DFT results

With LDA (VWN), we obtain for a Co_Pd center (next to 2 Au and 10 Pd) in Pd7Au (No. 225) (14.3% Co doping) a D(E) averaged from about 0.4 eV below to about 0.4 eV above EF of 1.460 states/eV per atom and a largest single-site spin moment (m_max) of 2.155 μB.

With PBEsol, we obtain for a Ge_Si center (next to 2 Fe and 7 Zr) in Zr3Fe2Si3 (No. 63) (1 out of 18) a substitution energy of 0.19 eV.

Calculations on ZrTiTe2Se2 (No. 10) with r2SCAN+D3(BJ) yield a cell volume per atom of 26.5 Å^3/atom.

Calculations on a Sb_Te center (site 2 of 4) in Cd5Hg3Se2Te6 (No. 25) (1 out of 12) with HSE06 (remark: doubtful: it includes the strain energy of another functional's geometry) yield a substitution energy of 1.77 eV.

Calculations on SrCrNiP2 (No. 119) with PBEsol (remark: without LO-TO splitting) yield a highest-frequency Γ mode without LO–TO splitting of 423 cm-1.

Calculations on Zr3B4 (No. 71) with PBEsol yield a D(E) averaged from about 0.4 eV below to about 0.4 eV above EF of 0.444 states/eV per atom.

Calculations on La5Ru2Zn (No. 69) with PBEsol yield a D(E) averaged from about 0.4 eV below to about 0.4 eV above EF of 0.972 states/eV per atom.

With N12-SX, we obtain for an ultrathin sheet of RhPoAt (No. 12) (1L nanosheet) an E_vac − E_VBM of 4.74 eV.

With r2SCAN+SOC, we obtain for a (110)-oriented surface of Hf2Zr3N5 (No. 139) (slab thickness = 9.1 Å) a D(E) averaged from about 0.2 eV below to about 0.2 eV above EF of 0.369 states/eV per atom.

Calculations on BaCu2InS4 (No. 121) with r²SCAN yield a D(E) averaged from about 0.4 eV below to about 0.4 eV above EF of 0.342 states/eV per atom.

Calculations on ScRhAs (No. 189) with PBEsol (remark: without LO-TO splitting) yield a highest-frequency Γ mode without LO–TO splitting of 278 cm-1.

With MACE-MPA-0 (machine-learned potential), we obtain for a (100)-oriented surface of Y4BiTe3 (No. 139) (slab thickness = 15.3 Å) a specific surface energy of 0.32 J/m2.

Calculations on Ni substituting for Pd in Pd3Au3Ga2 (P-62m) (1 in 9) with HSE06 yield a substitution energy of 0.94 eV.

With PBEsol, we obtain for a (110)-oriented surface of Zr2Ni2GaSb (No. 122) (slab thickness = 8.4 Å) a vacuum work function of 3.93 eV.

Calculations on an In_Cd center in CdZn3S3Se (No. 28) (1 out of 4) with r2SCAN+D3(BJ)+SOC (remark: doubtful: it includes the strain energy of another functional's geometry) yield a substitution energy of 1.54 eV.

Calculations on a (101)-oriented surface of Nb2Cu (No. 140) (slab thickness = 13.3 Å) with optB86b-vdW yield a D(E) averaged from about 0.2 eV below to about 0.2 eV above EF of 1.164 states/eV per atom.

With HSE06, we obtain for an As_i^× center in Ba2ZnNAs (No. 11) (vs. pure elements, 30 atoms/cell) (remark: doubtful: it includes the strain energy of another functional's geometry) an energy of formation of 1.82 eV.

Calculations on SrB2PtO6 (No. 148) with HSE06 yield a unit cell dimension a of 4.846 Å and a unit-cell edge length c of 16.90 Å.

With LDA, we obtain for a sheet of Cu2SnCl6 a conduction band minimum below the vacuum level of 5.50 eV.

Calculations on a (001)-oriented surface of Ti5VRh6 (No. 71) (slab thickness = 18.1 Å) with HSE06 (remark: doubtful: it includes the strain energy of another functional's geometry) yield a specific surface energy of 2.33 J/m2.

Calculations on a neutral B interstitial in CaPt2 (P63/mmc) (36-atom cell) with r2SCAN+SOC yield a D(E) averaged from about 0.4 eV below to about 0.4 eV above EF of 0.502 states/eV per atom.

Calculations on the (010) surface of Mg2HgS3 (Fdd2) (6.1 Å film) with HSE12 yield a conduction band minimum below the vacuum level of 3.26 eV.

With GLLB-SC, we obtain for Ba2PbF6 (Immm) a directional harmonic mean hole mass ⟨1/mh*⟩⁻¹ of 3.027 m₀.

With BEEF-vdW, we obtain for a (100)-oriented surface of RuRhCo (No. 107) (slab thickness = 9.2 Å) (remark: doubtful: it includes the strain energy of another functional's geometry) a specific surface energy of 2.49 J/m2.

With r²SCAN, we obtain for a Cu_Zr^× center in Zr2Cu2GeSiSb2 (No. 115) (32 atoms per supercell) a mean radial shift ⟨Δr⟩ of the defect's first neighbours (negative if inward) of 0.001 Å and a largest host-atom relaxation distance of 0.115 Å.

With PBEsol, we obtain for Hf6CN (No. 163) a B0 of 153 GPa.

With r2SCAN+D3(BJ), we obtain for Al substituting for Hf (10-fold site) in Hf3Te2 (I4/mmm) (16.7% Al) a unit cell dimension a of 3.638 Å, a unit-cell edge length c of 17.93 Å, a mean distance between the dopant and its 10 nearest neighbours of 3.050 Å and a per-atom volume change ΔV/V0 of -3.900 %.

With r2SCAN+rVV10, we obtain for a (110)-oriented surface of Ti4FeNi (No. 123) (slab thickness = 8.4 Å) a D(E) averaged from about 0.2 eV below to about 0.2 eV above EF of 1.068 states/eV per atom.

Calculations on a (10-10)-oriented surface of trinickel aluminide (No. 194) (slab thickness = 8.7 Å) with EAM (force field) yield a specific surface energy of 2.12 J/m2.

Calculations on a (100)-oriented surface of Pb3Sn2S4Se (No. 107) (slab thickness = 8.3 Å) with r²SCAN yield a specific surface energy of 0.18 J/m2.

With PBEsol, we obtain for La4Te3S5 (No. 3) an E_f of -1.69 eV/atom.

Calculations on a v_Si^× center in Hf2NiSi2 (No. 127) (vs. pure elements, 30 atoms/cell) with PBEsol yield an energy of formation of 2.73 eV.